Task: estimate the vdW-DF2 result for ethanethiol adsorbed on clean RuAl(110) (coverage 1.00 per nm², reacted: split into C2H5S (on Ru) and H (on Ru), 1 S-H bond opened) (remark: the same calculation in r2SCAN+rVV10 missed its lab check; other products may be lower).
Answer: reactive adsorption energy from the gas (negative if exothermic) -1.90 eV

Q: What does r²SCAN+rVV10 give for the reaction Hf(NMe2)4 → C8H23HfN4* + H* (by C-H scission; Hf(NMe2)4 = tetrakis(dimethylamido)hafnium) at a full inhibitor layer of 2,2,6,6-tetramethyl-3,5-heptanedione (enol) (bound by Hthd → C11H19O2* + ½ H2; 1.9 per nm²), less one molecule per cell, on clean (0001) surface of ruthenium (slab cell with a surface area of 1.57 nm²) (remark: not checked against measurements)?
A: The transition-state energy (relative to the separated reactants) is -0.81 eV, the activation barrier (from the adsorbed state) is 0.37 eV, the shift of the transition-state energy by the inhibitor (inhibited less uninhibited surface, each at its best site) is 2.76 eV and the reaction energy (from the separated reactants to the adsorbed products) is -1.31 eV.

Q: What does PBEsol ΔSCF on r²SCAN+rVV10 geometries give for a surface Ni atom (bonded to 5 Si; 0.1 Å below the surface's top heavy atom; one of 4 alike) of clean NiSi(010) surface (indexed in Pnma with b as the shortest axis) (remark: its lab check passed, but had no case like this; the thin slab distorts; the surface is metastable, as it has a lower form; its calibration, in a metal, may not carry over)?
A: The core-level Ni 2p3/2 binding energy (from the Fermi level, calibrated to one measured line) is 852.80 eV.

Task: estimate the r²SCAN on r²SCAN+rVV10 geometries result for a C atom (in C9H17HfN2; bonded to H, 2 C and Hf; one of 5 alike) of the adsorbed product of the step O-H* + HfCp(NMe2)3 → O-Hf(C5H5)(NMe2)2* + HNMe2 on hydroxylated m-HfO2(-111) slab with 2.3 singly coordinated and 2.3 bridge-bonded OH groups per nm² of surface (surface coverage 0.76 nm⁻²) (remark: the product may have lower forms).
Answer: Bader charge of C (ground state) -0.20 e, Bader charge of C (with the core hole, counting its charge) -1.29 e, adsorbate's gain of Bader electrons with the core hole (which overstates the charge transfer) 0.18 and range of the initial-state C 1s shifts over the like atoms (highest less lowest) 0.13 eV

Q: What does PBEsol on rescaled r²SCAN geometries (VASP) give for Sn_Ga at the (111) extrinsic stacking fault in GaAs (gallium(III) arsenide) in No. 216 (+1 charge state, referenced to the corresponding bulk site on the energetically favored side of the polar fault) (remark: not checked against measurements; uncertain by about 0.005 eV from the potential step across the fault)?
A: The site energy (1.2 Å from the fault's middle towards the anion face, in cubic stacking) is -0.011 eV and the site energy (2.0 Å from the fault's middle towards the cation face, in hexagonal stacking) is -0.029 eV.

Task: estimate the ωB97M(2)//PBE0-D3(BJ) result for the gas-phase reaction Cu(hfac)2(NHMe2) → Cu(hfac)2 + HNMe2 (hfac: hexafluoroacetylacetonato) (remark: this method missed its lab check).
Answer: bond dissociation enthalpy at 298 K 87.1 kJ/mol

Task: estimate the r²SCAN ΔSCF on r²SCAN+rVV10 geometries result for an O atom (in Cl3MoO; bonded to Mo, and to Ir of the surface) of reacted MoOCl4 (split into Cl3MoO (on Ir) and Cl (on Ir)) on pristine iridium (111) substrate (surface coverage 0.98 nm⁻²) (remark: not checked against measurements; other products may be lower).
Answer: core-level O 1s binding-energy shift (relative to O bonded to Mo in gaseous MoOCl4, after adding the adsorbate-free surface's work function) -3.42 eV, initial-state part of the O 1s shift (relative to O bonded to Mo in gaseous MoOCl4, after adding the adsorbate-free surface's work function) -0.62 eV and final-state (screening) part of the O 1s shift (relative to O bonded to Mo in gaseous MoOCl4, after adding the adsorbate-free surface's work function) -2.80 eV

Q: What does scalar-relativistic r²SCAN give for an isolated system of one neutral neon atom and one neutral phosphorus atom (most stable electronic state found, plus sign indicates excess positive charge on the P side)?
A: The dipole moment (0.35 Å apart) is 1.45 D, the dipole moment (0.4 Å apart) is 1.52 D, the dipole moment (0.45 Å apart) is 1.55 D, the dipole moment (0.5 Å apart) is 1.24 D, the dipole moment (0.6 Å apart) is -2.74 D and the dipole moment (0.7 Å apart) is -4.02 D.

Q: What does r²SCAN give for O migration by the interstitial mechanism in wurtzite GaN in P63mc (path: the lowest for long-range travel within one plane, charge 0) (remark: a rival form or path lies close; not checked against measurements)?
A: The migration barrier at a hydrostatic volume change of -1.5% is 1.779 eV, the migration barrier at a hydrostatic volume change of +1.5% is 1.785 eV, the migration barrier at -2% biaxial strain in the (001) plane is 2.114 eV, the migration barrier at +2% biaxial strain in the (001) plane is 1.716 eV, the migration barrier at -1% strain under uniaxial stress along [100] in the most favourable orientation is 1.840 eV and the migration barrier at +1% strain under uniaxial stress along [100] in the most favourable orientation is 1.743 eV.

Task: estimate the B2GP-PLYP-D3(BJ)//ωB97X-D3(BJ) result for the gas-phase dissociative electron attachment e⁻ + TiHF3 → TiF3⁻ + H (remark: not checked against measurements).
Answer: thermochemical threshold energy at 0 K 1.39 eV

Q: What does rev-vdW-DF2 on r²SCAN+rVV10 geometries give for one Li atom on free-standing monolayer 1H-WSe2 with two neighbouring empty Se columns (remark: not checked against measurements; assumes that the spin changes freely)?
A: The barrier to pass through the sheet from where it lands is 1.23 eV.

Task: estimate the GGA-PBEsol result for polar orthorhombic (Pca21) Hf0.5Zr0.5O2 with Al on 18.8% of the cation sites and compensating vacancies on 4.69% of the O sites (σ = 0, Hf13Zr13Al6O61 SQS (one configuration), monodomain, direction 1 = longest axis, direction 3 = +P defined from the fluorite structure) (remark: not checked against measurements).
Answer: piezoelectric constant e33 -1.42 C/m², piezoelectric constant e31 -0.68 C/m², piezoelectric constant e32 -0.88 C/m², piezoelectric constant e15 -0.01 C/m² and piezoelectric constant e24 0.46 C/m²

Q: What does transition-state theory on optB88-vdW//r²SCAN+rVV10 give for dimethylbis(methylcyclopentadienyl)hafnium adsorbed on a full inhibitor layer of acetic acid (bound by AcOH + OH* → C2H3O2* + H2O; 3.4 per nm²) on amorphous SiO2 with 4.1 OH per 100 Å² of surface (surface cell area 1.45 nm², p = 10 Pa) (remark: not checked against measurements; one patch of a glass that a learned potential made; the slab has a lower form; with estimated vibrations)?
A: The log10 of the equilibrium fractional coverage by the intact molecule, ignoring reactions (250 °C) is -4.5.

Q: What does ωB97M-V//ωB97X-D3(BJ) give for Si2H3⁻(g) → SiH2(g) + SiH⁻(g) (parent molecule: disilenyl radical) (remark: not checked against measurements)?
A: The dissociation energy at 0 K is 3.29 eV.

Q: What does HSE give for a complex of an O interstitial and Hf at the In position in InGaZnO4 (IGZO) in No. 10 (cations ordered, energetically most favourable configuration at each charge) (remark: the supercell may bias an open shell's anisotropy; it may have changed its form; not checked against measurements)?
A: The transition level above the valence band top at +2% biaxial strain in the (001) plane (+2/+1) is 0.340 eV.

Task: estimate the rev-vdW-DF2 result for OH adsorbed on Si-terminated TiSi2(111) (Strukturbericht C54).
Answer: net Bader charge on the adsorbate -0.82 e, work function change on adsorption (one adsorbate per 1.36 nm²) -0.17 eV and highest harmonic wavenumber of the adsorbate 3582 cm-1

Q: What does HSE give for Bi on In's site in bixbyite In2O3 in Ia-3 (on the 24d site with 6 O neighbours at a mean 2.19 Å) (remark: spin-orbit coupling matters here, and is left out; a charge may not be stable; the host's gap may be too narrow)?
A: The transition level above valence band (+2/+1) is 1.66 eV, the transition level below conduction band (+2/+1) is 0.95 eV, the transition level above valence band (+1/0) is 1.75 eV and the transition level below conduction band (+1/0) is 0.86 eV.

Q: What does r²SCAN with semicore states give for a Ga atom (bonded to 5 O at 1.90 to 2.02 Å) in amorphous phase of In-Ga-Zn-O with 3:1:2 cation stoichiometry (pristine structure from quench run 2) (remark: such values missed their lab check; a learned potential made the glass)?
A: The quadrupole coupling C_Q of ⁷¹Ga is 13.9 MHz.

Task: estimate the DD-RSH-CAM result for Y at the B position in zinc blende boron phosphide in No. 216.
Answer: distance from the Y atom to its nearest neighbour, P (charge +2) 2.42 Å, displacement of the Y atom from the lattice site (charge +2) 0.86 Å, distance from the Y atom to its nearest neighbour, P (charge +1) 2.44 Å, displacement of the Y atom from the lattice site (charge +1) 0.84 Å, distance from the Y atom to its nearest neighbour, P (charge 0) 2.48 Å and displacement of the Y atom from the lattice site (charge 0) 0.84 Å

Q: What does ωB97X-D3(BJ) give for gaseous SeO2Cl2⁺ (doublet, cation of: dichlorodioxoselenium)?
A: The zero-point energy is 0.237 eV, the lowest harmonic wavenumber is 150 cm-1 and the highest harmonic wavenumber is 1072 cm-1.

Task: estimate the r²SCAN + Boltzmann transport with electron-phonon scattering result for LuRu in Pm-3m (remark: this method missed its lab check).
Answer: phonon-limited resistivity at 295 K 6.95 μΩ cm and electron mean free path at 295 K, as ρλ over the phonon-limited resistivity 10.1 nm

Task: estimate the GGA-PBEsol result for AlB2-type lutetium diboride in No. 191 (after r2SCAN structural relaxation).
Answer: mean Fermi velocity 7.11 ×10⁵ m/s

Q: What does HSE06 on r²SCAN geometries give for an O atom (bonded to 2 Ga and 2 Zn; 3.69 Å from the defect) at interstitial H (charge -1; as a hydroxyl; nearest metals Ga at 2.5 Å, Ga at 2.5 Å, Zn at 2.9 Å, Ga at 3.0 Å and Ga at 3.2 Å) in amorphous GaZnO_x (Ga/Zn = 2/1) (remark: such values missed their lab check; a learned potential made the glass; metals trap two of the electrons, and in HSE06 such forms are almost never as stable as charge +1; includes a lasting rearrangement of the glass)?
A: The quadrupole coupling C_Q of ¹⁷O is -3.29 MHz.

Q: What does r²SCAN+rVV10 give for Zr(NMe2)4 adsorbed on bare Mo(110) (coverage 0.89 per nm², intact)?
A: The net Bader charge on the adsorbate is -0.46 e and the work function change on adsorption is -1.70 eV.

Task: estimate the optB88-vdW//rev-vdW-DF2 result for the reaction Al(N(CH3)2)2(iPr-amd)* → Al(N(CH3)2)(iPr-amd)* + N(CH3)2* on Al-terminated θ-CuAl2(001) (iPr-amd: N,N'-diisopropylacetamidinate) (remark: the same calculation in rev-vdW-DF2 missed its lab check).
Answer: activation barrier from the adsorbed reactant 0.63 eV and energy of the transition state relative to the gas-phase reactant -1.73 eV

Q: What does PBE0-D3(BJ) give for the gas-phase reaction SiMe3(OSiH3) → SiMe3 + OSiH3?
A: The Si-O distance to the leaving ligand in the reactant is 1.653 Å, the total Wiberg-Mayer bond order to the leaving ligand is 0.76, the relaxed force constant of the bond that breaks is 424 N/m, the Bader charge on the leaving ligand in the reactant is -0.85 e and the electronic dissociation energy to unrelaxed fragments is 558 kJ/mol.

Task: estimate the RPBE on rescaled r²SCAN geometries result for the B–vacancy complex in Al (aluminum) in No. 225 (vacancies in thermal equilibrium, B2H6 and H2 partial pressures of 1 bar each, neglecting compound formation) (remark: not checked against measurements).
Answer: log10 of the solubility in B atoms per host atom (100 °C) -19.6, log10 of the solubility in B atoms per host atom (400 °C) -8.1 and log10 of the solubility in B atoms per host atom (800 °C) -2.7

Task: estimate the HSE result for Ti on Zn's site in ZnTe in F-43m (with the pure elements as reservoirs) (remark: a hybrid suits this metal reservoir poorly; not checked against measurements).
Answer: formation energy with Fermi level in mid gap 0.16 eV, most stable charge with Fermi level in mid gap 0.00 e, formation energy with Fermi level at valence band top (charge +1) -0.49 eV and formation energy with Fermi level at valence band top (charge 0) 0.16 eV

Task: estimate the ωB97M-V//ωB97X-D3(BJ) result for the gas-phase dissociative ionization e⁻ + C2N2 → NCC⁺ + N + 2 e⁻ (parent molecule: cyanogen).
Answer: thermochemical threshold energy at 0 K 19.51 eV

Q: What does transition-state theory on r²SCAN+rVV10 give for the reaction SnH4(g) → SnH3* + H* (dissociative adsorption) at the two atoms of one dimer (bare Ge and bare Ge) on clean (001) surface of silicon with 2×1 periodicity (lateral cell area of 2.36 nm²) (remark: this method missed its lab check on barriers)?
A: The log10 of the rate of crossing the barrier in s⁻¹ (from the gas at 1 Torr, per free site, 800 °C) is 4.3, the log10 of the rate of crossing the barrier in s⁻¹ (from the gas at 1 Torr, per free site, 1000 °C) is 4.1, the log10 of the rate constant of crossing the barrier in s⁻¹ (from the adsorbed state, 400 °C) is 11.0, the log10 of the rate constant of crossing the barrier in s⁻¹ (from the adsorbed state, 600 °C) is 11.2, the log10 of the rate constant of crossing the barrier in s⁻¹ (from the adsorbed state, 800 °C) is 11.4 and the log10 of the rate constant of crossing the barrier in s⁻¹ (from the adsorbed state, 1000 °C) is 11.5.

Task: estimate the ωB97M-V//r²SCAN+rVV10 result for the reaction La* + CO(g) → La(CO)* at a top La atom (originally bonded to 8 Cl) on LaCl3(10-10) (1.96 nm² cell) (remark: not checked against measurements).
Answer: reaction energy of the ligand's uptake -0.49 eV

Task: estimate the r²SCAN result for a Ga atom (neighbours O at 1.83, 1.85 and 1.89 Å; H at 1.64 Å; nearest metal In at 3.16 Å; 1.64 Å from the defect) at an O vacancy holding two H (charge 0; as two H on metals; the missing O was bonded to 1 In and 2 Ga; nearest metals Ga at 1.9 Å, Ga at 2.0 Å, In at 2.2 Å, In at 3.5 Å and Ga at 3.7 Å) in amorphous InGaO_x (In/Ga = 1/1) (remark: not checked against measurements; a learned potential made the glass; with the core hole its sign may differ).
Answer: initial-state Ga 1s binding-energy shift (relative to its element's mean in the defect-free film) 0.33 eV and initial-state Ga 1s binding-energy shift (relative to the same atom without the defect) 0.30 eV